Simulation summary

a-InGaO (In:Ga = 3:1), O atom (bonded to 2 In and 2 Ga at 1.89 to 2.32 Å), defect-free, quenched sample 6 by r²SCAN (remark: such values missed their lab check; a learned potential made the glass; the sign means little, as η is near 1) => ¹⁷O quadrupole coupling C_Q (eQV_zz/h) -2.23 MHz, EFG asymmetry parameter η 0.92
amorphous In-Ga-Zn oxide (In:Ga:Zn = 5:1:6), O atom (bonded to 2 In and 1 Zn at 1.94 to 2.19 Å), defect-free, quenched sample 5 by HSE06 on r²SCAN geometries (remark: such values missed their lab check; a learned potential made the glass) => ¹⁷O quadrupole coupling C_Q (eQV_zz/h) 4.44 MHz
amorphous In-Ga oxide (In:Ga = 2:1), O atom (bonded to 1 In and 2 Ga at 1.88 to 2.22 Å), defect-free, quenched sample 7 by HSE06 on r²SCAN geometries (remark: such values missed their lab check; a learned potential made the glass) => ¹⁷O quadrupole coupling C_Q (eQV_zz/h) 2.96 MHz
amorphous InGaZnO_x (In/Ga/Zn molar ratio 10/1/1), O atom (bonded to 3 In and 1 Ga; 3.25 Å from the defect) at an O vacancy (charge +2; the missing O was bonded to 2 In and 1 Ga; nearest metals Ga at 1.3 Å, In at 2.4 Å, In at 2.5 Å, Zn at 2.9 Å and In at 3.3 Å) by HSE06 on r²SCAN geometries (remark: such values missed their lab check; a learned potential made the glass; includes a lasting rearrangement of the glass) => ¹⁷O quadrupole coupling C_Q (eQV_zz/h) -3.15 MHz
a-GaZnO (Ga:Zn = 1:1), O atom (bonded to 1 Ga and 2 Zn; 3.89 Å from the defect) at interstitial H (charge +1; as a hydroxyl; nearest metals Zn at 2.3 Å, Zn at 2.3 Å, Ga at 2.4 Å, Zn at 2.5 Å and Ga at 3.0 Å) by LAK on r²SCAN geometries (remark: such values missed their lab check; a learned potential made the glass) => ¹⁷O quadrupole coupling C_Q (eQV_zz/h) 3.53 MHz
amorphous InGaZnO_x (In/Ga/Zn molar ratio 2/1/3), O atom (bonded to 4 Zn; 2.57 Å from the defect) at interstitial H (charge -1; as a hydroxyl; nearest metals Zn at 2.3 Å, Zn at 2.4 Å, Ga at 2.7 Å, Zn at 2.9 Å and Ga at 3.0 Å) by HSE06 on r²SCAN geometries (remark: such values missed their lab check; a learned potential made the glass; it may ionize in a larger cell; metals trap two of the electrons, and in HSE06 such forms are almost never as stable as charge +1) => ¹⁷O quadrupole coupling C_Q (eQV_zz/h) 3.18 MHz
amorphous InGaZnO_x (In/Ga/Zn molar ratio 1/3/2), O atom (bonded to 1 In and 2 Zn; 2.85 Å from the defect) at an O vacancy (charge 0; the missing O was bonded to 2 In, 1 Ga and 1 Zn; nearest metals In at 1.8 Å, Zn at 1.9 Å, In at 2.3 Å, Zn at 3.2 Å and Ga at 3.2 Å) by r²SCAN (remark: such values missed their lab check; a learned potential made the glass; includes a lasting rearrangement of the glass) => ¹⁷O quadrupole coupling C_Q (eQV_zz/h) 4.16 MHz, EFG asymmetry parameter η 0.29
a-GaZnO (Ga:Zn = 2:1), O atom (bonded to 2 Ga and 1 Zn; 3.43 Å from the defect) at interstitial H (charge +1; as a hydroxyl; nearest metals Ga at 2.4 Å, Zn at 2.4 Å, Ga at 2.6 Å, Ga at 3.1 Å and Ga at 3.3 Å) by HSE06 on r²SCAN geometries (remark: such values missed their lab check; a learned potential made the glass) => ¹⁷O quadrupole coupling C_Q (eQV_zz/h) 5.45 MHz
In2O3 (amorphous), O atom (of a hydroxyl; neighbours In at 2.16 Å (which has 6 O), In at 2.19 Å (5 O), In at 2.63 Å (6 O); H at 0.978 Å; 0.98 Å from the defect) at two interstitial H from a split H2 (charge 0; as one H on metal and a hydroxyl; the metals nearest to either H are In at 1.9 Å, In at 2.1 Å, In at 2.6 Å, In at 2.6 Å and In at 3.1 Å) by r²SCAN (remark: such values missed their lab check; a learned potential made the glass; includes a lasting rearrangement of the glass; the sign means little, as η is near 1) => ¹⁷O quadrupole coupling C_Q (eQV_zz/h) -5.24 MHz, EFG asymmetry parameter η 0.94
amorphous In-Ga-Zn oxide (In:Ga:Zn = 1:4:1), O atom (bonded to 3 Ga; to 4 Ga without the defect; 3.89 Å from the defect) at interstitial H (charge -1; as H on metal; nearest metals Ga at 1.6 Å, Zn at 2.4 Å, Ga at 2.8 Å, Zn at 2.9 Å and Ga at 3.0 Å) by HSE06 on r²SCAN geometries (remark: such values missed their lab check; a learned potential made the glass; usually not the lowest form at this charge) => ¹⁷O quadrupole coupling C_Q (eQV_zz/h) -4.39 MHz
Ga2O3 (amorphous), O atom (bonded to 3 Ga; 3.10 Å from the defect) at interstitial H (charge -1; as a hydroxyl; nearest metals Ga at 2.5 Å, Ga at 2.5 Å, Ga at 2.8 Å, Ga at 2.9 Å and Ga at 3.1 Å) by HSE06 on r²SCAN geometries (remark: such values missed their lab check; a learned potential made the glass; metals trap two of the electrons) => ¹⁷O quadrupole coupling C_Q (eQV_zz/h) 6.06 MHz
amorphous InGaZnO_x (In/Ga/Zn molar ratio 3/2/1), O atom (neighbours Ga at 1.79 Å (which has 4 O), Zn at 1.99 Å (5 O), In at 2.17 Å (6 O); 3.92 Å from the defect) at an O vacancy (charge 0; the missing O was bonded to 2 In, 1 Ga and 1 Zn; nearest metals In at 1.7 Å, Ga at 1.8 Å, Zn at 2.2 Å, In at 2.4 Å and In at 3.4 Å) by HSE06 on r²SCAN geometries (remark: such values missed their lab check; a learned potential made the glass; the sign means little, as η is near 1) => ¹⁷O quadrupole coupling C_Q (eQV_zz/h) 4.29 MHz, EFG asymmetry parameter η 0.89
a-GaZnO (Ga:Zn = 5:1), O atom (bonded to 3 Ga at 1.83 to 1.96 Å), defect-free, quenched sample 7 by r²SCAN (remark: such values missed their lab check; a learned potential made the glass) => ¹⁷O quadrupole coupling C_Q (eQV_zz/h) 5.24 MHz, EFG asymmetry parameter η 0.20
a-InZnO (In:Zn = 1:3), O atom (bonded to 5 Zn at 2.00 to 2.19 Å), defect-free, quenched sample 7 by r²SCAN (remark: such values missed their lab check; a learned potential made the glass) => ¹⁷O quadrupole coupling C_Q (eQV_zz/h) 1.57 MHz, EFG asymmetry parameter η 0.84
a-InGaO (In:Ga = 1:5), O atom (bonded to 2 In and 2 Ga; to 1 In and 2 Ga without the defect; 3.22 Å from the defect) at an O vacancy holding one H (charge -1; as H on metal; the missing O was bonded to 1 In and 2 Ga; nearest metals Ga at 1.8 Å, In at 2.1 Å, Ga at 2.1 Å, Ga at 3.4 Å and Ga at 3.6 Å) by r²SCAN (remark: such values missed their lab check; a learned potential made the glass; metals trap two of the electrons, and in HSE06 such forms are almost never as stable as charge +1) => ¹⁷O quadrupole coupling C_Q (eQV_zz/h) -3.76 MHz, EFG asymmetry parameter η 0.34
a-InZnO (In:Zn = 5:1), O atom (bonded to 3 In at 2.07 Å), defect-free, quenched sample 4 by r²SCAN (remark: such values missed their lab check; a learned potential made the glass) => ¹⁷O quadrupole coupling C_Q (eQV_zz/h) 5.84 MHz, EFG asymmetry parameter η 0.61